{"formula": "FrRbSe2S2", "sg": "C2/m", "xc": "HSE06", "density of states within about 0.4 eV of the Fermi energy [states/eV per atom]": 0.285}
{"formula": "SrRhCoAs2", "sg": "#119", "xc": "PBEsol", "density of states within about 0.4 eV of the Fermi energy [states/eV per atom]": 0.754}
{"formula": "La6As2SbBi3", "sg": "#12", "case": "P = 3 GPa", "xc": "r2SCAN", "density of states within about 0.4 eV of the Fermi energy [states/eV per atom]": 0.150}
{"formula": "Ca3MgCdAl", "sg": "I4/mmm", "xc": "HSE06", "density of states within about 0.4 eV of the Fermi energy [states/eV per atom]": 0.517, "polycrystalline shear modulus in the Voigt-Reuss-Hill approximation [GPa]": 20.40, "Hill-averaged Young's modulus [GPa]": 50.16, "maximum zone-centre vibrational frequency of the computational cell [cm^-1]": 215.3, "formation energy referenced to the P4/mmm phases of Ca3Mg2Al and Ca3Cd2Al [meV atom⁻¹]": 1.412, "ν_H": 0.229}
{"formula": "Mg2HfZr3In6", "sg": "I4mm", "case": "at 4.5 GPa", "xc": "TM", "density of states within about 0.4 eV of the Fermi energy [states/eV per atom]": 0.527}
{"formula": "Ru2CoNi2", "sg": "#12", "xc": "LDA (VWN)", "density of states within about 0.4 eV of the Fermi energy [states/eV per atom]": 1.354, "spin polarization P close to the Fermi level [%]": -30.25, "maximum local spin moment [μ_B]": 1.683}
{"formula": "PtTeSe", "sg": "#10", "xc": "HSE06+D3(BJ)", "density of states within about 0.4 eV of the Fermi energy [states/eV per atom]": 0.247}
{"formula": "Co8Al3C", "sg": "P422", "case": "on the lattice of W8Al3C", "xc": "PBEsol+SOC", "density of states within about 0.4 eV of the Fermi energy [states/eV per atom]": 1.475, "maximum local spin moment [μ_B]": 1.477, "largest single-atom μ_orb (magnitude) [μ_B]": 0.099}
{"formula": "CoRh3O8", "sg": "#166", "xc": "LDA", "density of states within about 0.4 eV of the Fermi energy [states/eV per atom]": 0.870, "spin polarization P close to the Fermi level [%]": -7.18, "maximum local spin moment [μ_B]": 0.426}
{"formula": "ZrNbGa", "sg": "I4/mmm", "xc": "HSE12s", "density of states within about 0.4 eV of the Fermi energy [states/eV per atom]": 0.668}
{"formula": "LaYSc2Au4Al4", "sg": "#12", "case": "at the lattice parameters of LaYSc2Au4Ga4", "xc": "r2SCAN", "density of states within about 0.4 eV of the Fermi energy [states/eV per atom]": 0.464}
{"formula": "Ca2N2Se", "sg": "#15", "xc": "PBEsol", "density of states within about 0.4 eV of the Fermi energy [states/eV per atom]": 0.559, "polycrystalline shear modulus in the Voigt-Reuss-Hill approximation [GPa]": 16.82, "Hill-averaged Young's modulus [GPa]": 44.21, "maximum zone-centre vibrational frequency of the computational cell [cm^-1]": 1567, "ν_H": 0.315, "longitudinal sound velocity v_l (polycrystalline) [km s⁻¹]": 4.238}
{"formula": "Co3IrNi", "sg": "#8", "xc": "PBEsol", "density of states within about 0.4 eV of the Fermi energy [states/eV per atom]": 1.411, "spin polarization P close to the Fermi level [%]": -16.58, "polycrystalline shear modulus in the Voigt-Reuss-Hill approximation [GPa]": 120.5, "Hill-averaged Young's modulus [GPa]": 308.6, "maximum zone-centre vibrational frequency of the computational cell [cm^-1]": 254.2, "maximum local spin moment [μ_B]": 1.521}
{"formula": "LaO", "sg": "#225", "xc": "PBEsol", "remark": "doubtful", "density of states within about 0.4 eV of the Fermi energy [states/eV per atom]": 0.410}
{"formula": "Ta4RhAu3", "sg": "#139", "xc": "PBEsol", "density of states within about 0.4 eV of the Fermi energy [states/eV per atom]": 0.662, "polycrystalline shear modulus in the Voigt-Reuss-Hill approximation [GPa]": 96.04, "Hill-averaged Young's modulus [GPa]": 252.9, "maximum zone-centre vibrational frequency of the computational cell [cm^-1]": 198.2, "formation energy referenced to the P4/mmm phases of TaRh and TaAu [meV atom⁻¹]": -5.634, "ν_H": 0.317}
{"formula": "Ca2AlF8", "sg": "C2/m", "xc": "HSE06", "density of states within about 0.4 eV of the Fermi energy [states/eV per atom]": 0.351, "polycrystalline shear modulus in the Voigt-Reuss-Hill approximation [GPa]": 27.14, "Hill-averaged Young's modulus [GPa]": 70.13, "ν_H": 0.292, "longitudinal sound velocity v_l (polycrystalline) [km s⁻¹]": 5.533, "S-wave velocity of the polycrystalline material [km s⁻¹]": 2.998}